1. clean (10-10) surface of AlN, surface Al atom (bonded to 3 N, and to N of the adsorbate; level with the adsorbate-free surface's top heavy atom; one of 3 alike) beside the adsorbed product of the step Hf(NMe2)4 → Hf(NMe2)3* + NMe2*, adsorbate coverage of 1.08 per nm²: r²SCAN ΔSCF on r²SCAN+rVV10 geometries (remark: its lab check passed, but had no case like this; the product may have lower forms) Al 2p3/2 CLS relative to the substrate component 0.42 eV, Al 2p3/2 initial-state shift vs. the substrate line 0.39 eV, final-state contribution to the Al 2p3/2 core-level shift relative to the substrate peak 0.03 eV
2. Al2O3 (amorphous, 7.2 surface OH per nm²), surface Al atom (bonded to 5 O, and to O of the adsorbate; 2.0 Å below the adsorbate-free surface's top heavy atom) beside intact adsorbed SiMe3(OH), adsorbate coverage of 0.90 per nm²: r²SCAN ΔSCF on r²SCAN+rVV10 geometries (remark: its lab check passed, but had no case like this; one small patch, and a learned potential made the glass; the surface is metastable, as it has a lower form) Al 2p3/2 CLS relative to the substrate component 0.79 eV, Al 2p3/2 initial-state shift vs. the substrate line 0.66 eV, final-state contribution to the Al 2p3/2 core-level shift relative to the substrate peak 0.13 eV